We ran HSE06 on an aluminum antisite on the nitrogen site in 2H-aluminium nitride (charge -1, spin 1/2, about Cs symmetry, nucleus: N with 4 Al at 1.85 to 1.93 Å, 3.33 Å from the atom with the most spin, mean of 2 alike) (remark: the sign means little, as η is near 1) and found that its quadrupole coupling eQVzz/h of ¹⁴N is -0.51 MHz and its field-gradient asymmetry η is 0.94.
When the reaction Mo(CO)6 → Mo(CO)5* + CO at a full inhibitor layer of benzotriazole (bound by benzotriazole + OH* → C6H4N3* + H2O; 2.1 per nm²), less one molecule per cell, on amorphous SiO$_{2}$ surface with an OH density of 4.1 nm⁻² (lateral cell area 1.45 nm², under 10 Pa of gas) is calculated with transition-state theory on HSE06-D3(BJ)//r²SCAN+rVV10 (remark: not checked against measurements; one patch of a glass that a learned potential made; the reference layer relaxed to a lower form; the slab has a lower form; with estimated vibrations), the Arrhenius activation energy of the reaction from the adsorbed state (250 °C) is 1.35 eV, the log10 of the rate constant of the reaction from the adsorbed state in s⁻¹ (250 °C) is 0.0, the log10 of the reverse rate constant in s⁻¹ (250 °C) is 6.4, the Arrhenius activation energy of desorption of the gaseous product (250 °C) is 0.20 eV, the log10 of the rate constant of desorption of the gaseous product in s⁻¹ (250 °C) is 11.6 and the log10 of the reaction probability per collision (250 °C) is -11.2.
We ran PBEsol on a (30$\bar{3}$4) twin boundary in MoP with the WC structure (remark: not checked against measurements) and found that its grain boundary energy is 1.448 J/m².
When an ordered monolayer of the thiol C11H24OS (R-SH → RS* + H*, R = 11-hydroxyundecyl, H* on a surface anion) on bare monoclinic HfO2(001) is calculated with r²SCAN+rVV10 on rev-vdW-DF2 geometries (remark: not checked against measurements; a small difference, which magnifies errors; at one density or more, includes a rearrangement of the surface), the reaction energy per added molecule (on going from 2.53 to 3.79 per nm², negative if favourable) is -2.9 eV.